Calculated properties

crystal, system, method, remark, mean ICOHP of the intact back bonds to Zn before the modification (lifted surface O bonded to 1 H of the added atoms) [eV], mean ICOHP of the intact back bonds to Zn after the modification (lifted surface O bonded to 1 H of the added atoms) [eV]
"hydroxylated wurtzite ZnO(0001), with 5.6 bridging OH per nm², after adsorbing 7.4 HCl per nm²", 1.08 nm² cell, r2SCAN+rVV10, "a rebuilt layer, which a real surface needn't reach; from a provisional projection; the polar slab has an unscreened field", -2.05, -2.06
initially clean amorphous InGaZnO₄ after adsorption of 7.7 HCl/nm², 1.16 nm² cell, r2SCAN+rVV10, "a rebuilt layer, which a real surface needn't reach; from a provisional projection; one patch of a glass that a learned potential made", -1.99, -2.17